With r²SCAN, we obtain for crystalline InGaZnO4 (R3m) at a substitutional Pb doping level of 1.4×10²¹/cm³ (Ga-site fraction 11.1%) (crystal with Ga and Zn in separate layers, periodic array of neutral dopants, at the undoped r2SCAN lattice, no spin-orbit coupling) (remark: not checked against measurements; its carriers are neither clearly free nor bound) a mean energy of the minority-spin Pb s level in the conduction band (above the valence band edge) of 1.96 eV, a bottom of the minority-spin Pb s level in the conduction band (above the valence band edge) of 1.78 eV, a top of the minority-spin Pb s level in the conduction band (above the valence band edge) of 2.08 eV, a filling of the minority-spin Pb s level in the conduction band of 0.0 % and a share on Pb of the minority-spin Pb s level in the conduction band of 30 %.

With ωB97M-V/SMD//B3LYP-D4, we obtain for TS1 of Si-N scission by HF(aq) (silicon nitride modeled as the cluster Si(NH2)2(OH)-NHSiH3) (no further explicit waters, etchant at 1 mol/L, associative path; at this point: Si-F forms) a Wiberg bond index of the Si–N bond to the leaving group of 0.76, a net atomic charge of the silicon centre from intrinsic atomic orbitals of 1.82 e, an IAO charge q(N) of the leaving atom of -1.20 e and a bond order (Wiberg) of the nascent Si–F bond of 0.15.

With HSE06 ΔSCF, we obtain for an Al atom (bonded to 5 O at 1.82 to 2.01 Å; 1.7 Å from the defect's centre; 1.9 Å into the amorphous Al2O3 from the interface at the C face (000-1) of 4H-SiC) at an O vacancy (charge +2; 2.1 Å into the amorphous Al2O3 from the interface at the C face (000-1) of 4H-SiC) in a stack of heterostructure of Al2O3 on 4H-SiC with (0001) substrate orientation (remark: atoms' shifts narrowly missed their lab check; one small model of the interface; includes a wider rearrangement of the stack; the frozen core made Al's shifts 12% off in test molecules) an Al 2p binding energy shift relative to the average inside the defect-free amorphous Al2O3 of 1.01 eV.

With r²SCAN, we obtain for an In atom (bonded to 6 O; 3.74 Å from the defect) at interstitial H (charge -1; as H on metal; nearest metals In at 1.8 Å, Ga at 2.1 Å, In at 2.7 Å, In at 2.9 Å and In at 3.3 Å) in a-In-Ga-O (cation ratio In:Ga = 3:1) (remark: such values missed their lab check, which had only other elements; a learned potential made the glass; usually not the lowest form at this charge; the sign means little, as η is near 1) a ¹¹⁵In nuclear quadrupole coupling constant (C_Q) of -114 MHz and an asymmetry parameter η of the electric field gradient tensor of 1.

With PBEsol, we obtain for the band of the Hf-F stretch of F bonded to Hf and Mo (mixed with the Mo-F stretch of F bonded to Hf and Mo; the 2nd highest in wavenumber of 3 such; one mode per cell) at the reacting site after the step MoF6 → MoF5* + F* on bare monoclinic HfO2(-111) (1.3 nm² cell) (remark: not checked against measurements; other bonds also changed, which the equation doesn't show; the product may have lower forms) an IR intensity per cell from the dynamic dipole normal to the surface of 10 km/mol.

With r2SCAN on HSE06 geometries, we obtain for the N_O–Zr_Al complex in α-aluminium oxide (charge -1, spin 1/2, about C1 symmetry, nucleus: Zr with 1 N at 2.06 Å and 5 O at 2.07 to 2.22 Å, part of the defect and with the most spin) (remark: hardly checked against measurements for such a metal; much of the isotropic part may be the PAW potential's error; the isotropic part is numerically unsure by about 3 MHz; the orbital term is left out, and may be large; the isotropic part lacks core polarization; in a test radical the isotropic part was over 25% off the all-electron value) a ⁹¹Zr isotropic hyperfine coupling constant of 141 MHz.

Calculations on Ca on Y's site next to Si on Y's site in cubic Y2O3 (Ia-3) (charge -1, spin 1/2, on the Y site with 6 O at a mean 2.28 Å and the Y site with 6 O at a mean 2.28 Å, about C1 symmetry, nucleus: Y with 6 O at 2.20 to 2.66 Å, with the most spin) with PBEsol on HSE06 geometries (remark: hardly checked against measurements for such a metal; this charge is never the stable one; the orbital term is left out, and may be large; the isotropic part lacks core polarization) yield an isotropic part of the ⁸⁹Y hyperfine tensor of -78.8 MHz and an axial component b of the ⁸⁹Y hyperfine tensor (where A∥ = a + 2b) of -3.66 MHz.

With r²SCAN, we obtain for interstitial In in amorphous Ni60Nb40 (relaxed from the largest voids, mean over sites) (remark: a learned potential made the glass) a q_Bader(In) at the lowest-barrier saddle point of 0.08 e, a volume assigned to indium by Bader partitioning at the transition state of the lowest-activation-energy hop of 16.8 Å^3, an In magmom at the transition state of the easiest hop of 0 μB and an In nearest-neighbor distance in the transition state of the easiest hop of 2.44 Å.

With optB88-vdW//rev-vdW-DF2, we obtain for splitting of Hf(NH3)F3* into HfF3* + NH3* on the mixed hafnium/nitrogen-terminated HfN(100) surface (remark: this method puts whole depositions too far uphill) a ΔE_rxn (species adsorbed separately) of -0.17 eV.

With RPBE ΔSCF on r2SCAN+rVV10 geometries, we obtain for a C atom (bonded to 3 H and C) of intact adsorbed EtI on bare Co(0001) (coverage 1.19 per nm²) (remark: not checked against measurements; at best metastable, as a reacted form is lower; the hole is probably overscreened in this small cell) a core-level C 1s binding-energy shift (relative to C bonded to 3 H and C in gaseous EtI, after adding the adsorbate-free surface's work function) of -1.22 eV.

With ωB97M-V//ωB97X-D3(BJ), we obtain for the gas-phase ion-pair formation e⁻ + Nb(tBu)F4 → Nb(tBu)F3⁺ + F⁻ + e⁻ (remark: not checked against measurements) a minimum energy thermochemically required for the reaction at 0 K of 8.95 eV.

With r2SCAN+rVV10//rev-vdW-DF2, we obtain for the reaction Al(N(CH3)2)2(acac)* → Al(N(CH3)2)2* + acac* on Al-terminated NiAl(100) (acac: acetylacetonate) (remark: the same calculation in rev-vdW-DF2 missed its lab check; DFT didn't follow the whole path) an activation energy (Ea) relative to the adsorbed reactant state of 1.31 eV and an ETS relative to the gas-phase reactant of -3.15 eV.

Calculations on the band of the O-H stretch of hydrogen-bonded OH bonded to In and Zn (one mode per cell) at the reacting site after the step O-H* + O-AlMe2* → (O)2AlMe* + CH4 (earlier: AlMe3 monomer binds at O-H and loses Me as CH4) on amorphous InGaZnO4 slab bearing 6.9 OH per square nanometer of surface (1.2 nm² cell) with r2SCAN+rVV10 (remark: not checked against measurements; one small patch, and a learned potential made the glass; noisy force constants; the product may have lower forms) yield an IR intensity per cell from the dynamic dipole normal to the surface of 8.4 km/mol.

With HSE06, we obtain for Ru_Ti in rutile titania (charge -1, spin 1/2, about D2h symmetry, nucleus: O with 2 Ti at 1.93 to 1.94 Å and 1 Ru at 2.00 Å, 2.0 Å from the atom with the most spin, mean of 2 alike) an oxygen-17 hyperfine interaction tensor eigenvalue closest to zero of 7.43 MHz, a principal component of A(¹⁷O) with the second-largest magnitude of 8.54 MHz, a largest-magnitude principal value of the ¹⁷O hyperfine tensor of -9.92 MHz and an A_iso^core(¹⁷O) of 3.90 MHz.

With PBEsol ΔSCF on r2SCAN+rVV10 geometries, we obtain for a Si atom (in H2ISi; bonded to 2 H and I, and to O of the surface) of reacted SiH2I2 (split into H2ISi (on O) and I (on In)) on clean (111) facet of bixbyite-structured In2O3 (coverage 0.56 per nm²) (remark: its lab check passed, but had no case like this; other products may be lower) a Si 2p3/2 core-level binding energy (CLBE, from the surface's pre-adsorption vacuum level, aligned to one measured peak) of 107.30 eV.

Calculations on HCO adsorbed on Ir(211) precovered with 1.6 (EtCp) per nm² (1.82 nm² cell) with optB88-vdW//rev-vdW-DF2 (remark: the same calculation in rev-vdW-DF2 missed its lab check on clean surfaces; the clean surface's cell may differ in width) yield a weakening of adsorption relative to the clean surface (positive if weaker) of -0.02 eV.

With RPBE on rescaled r2SCAN geometries, we obtain for an additional O atom in a-TaB2 (mean over cells, without zero-point energy) (remark: not checked against measurements; a most stable site has a host atom moved to another place, and a lower one may have been missed; a learned potential made the glass) an absorption energy per atom at the most stable site relative to triplet-state O2 gas of -1.88 eV.

Calculations on magnesium-doped ZnS, hexagonal BN-like polymorph with planarity enforced, 25% cation-site doping (stress-free, one quasi-random Zn36Mg12S48 cell) with HSE06 on r2SCAN+rVV10 geometries (remark: not checked against measurements) yield a VBM relative to wurtzite, aligned at the anions of 0.31 eV and a shift of the conduction band minimum from its wurtzite-phase value, referenced to the anions of -0.68 eV.

With DLPNO-CCSD(T)/CBS//B3LYP-D4 plus ωB97M-V/SMD solvation, we obtain for the aqueous-phase hydrolysis of the Si-N linkage by H3O⁺ in the SiF3-NHCH3 cluster representing SiCN (3 further explicit waters, etchant at 1 mol/L, associative path) (remark: this method missed its lab check; probably too high, as the hydronium must stay beside the bond) a ΔG(separated reactants → product complex) at 25 °C of -66.4 kJ mol⁻¹.

With r2SCAN+rVV10, we obtain for a metal-ferroelectric-metal stack of (001)-oriented P4mm PbTiO3 and Ag(001) electrodes at zero bias (16 cation planes thick, ending in TiO2 below and PbO above, fcc Ag strained to fit the film, abrupt single-domain model, polarized toward the top interface) (remark: not checked against measurements; the electrode is strained by up to 5.0%; sensitive to the k-mesh; a band edge is near the Fermi level in r2SCAN+rVV10, so carriers may spill into the film) an electric field in the film perpendicular to the interfaces (positive in the polarisation direction) of -3.0 MV/cm.

With PBEsol, we obtain for migration of the Pd_Ni–V_Ni pair in fcc nickel (path: the lowest for long-range travel) (remark: a rival form or path lies close; the same calculation in RPBE missed its lab check) a minimum eigenvalue of ΔPij = Pij(saddle) − ⟨Pij(ground state)⟩, averaged over orientations, P being the elastic dipole tensor (positive for expansion) of -4.6 eV, an intermediate principal value of the saddle-point elastic dipole tensor relative to the orientation-averaged ground state (positive = expansive) of 1.4 eV and a ΔP_max, largest principal elastic dipole of the transition state after subtracting the orientation-averaged ground-state dipole (positive for dilatation of the crystal) of 7.9 eV.

Calculations on Au on Si's site next to Sn on Si's site in diamond cubic Si (Fd-3m) (net spin 1 μB at charge 0 and 0 μB at charge -1) with r²SCAN (remark: such values missed their lab check) yield a reorganisation energy λ for q = 0, starting at the q = -1 equilibrium geometry of 0.09 eV, a Huang–Rhys factor in charge state 0, starting from the geometry of charge state -1 of 6.7, an energy of the effective phonon mode at charge 0, 1D configuration coordinate for the 0/-1 transition of 14 meV, a reorganisation energy λ for q = -1, starting at the q = 0 equilibrium geometry of 0.11 eV, a Huang–Rhys factor in charge state -1, starting from the geometry of charge state 0 of 8.0 and an energy of the effective phonon mode at charge -1, 1D configuration coordinate for the 0/-1 transition of 13 meV.

With r2SCAN+rVV10, we obtain for the Co monomer on a monolayer of Re strained pseudomorphically to Ru(0001) (remark: this method missed its lab check on metal adatoms; the added element's arrangement is assumed) a ΔE_ads from the free atom (negative = exothermic) of -4.349 eV.

With LDA, we obtain for tetragonal (P42/nmc) Hf0.5Zr0.5O2 with Sn on 6.25% of the cation sites (clamped to the polar phase's (111) plane at -2% biaxial strain, in its own lowest orientation, one quasi-random Hf15Zr15Sn2O64 cell) (remark: not checked against measurements; the tetragonal cell is distorted, and is tetragonal only on average) a tr(ε∞)/3 of 5.22.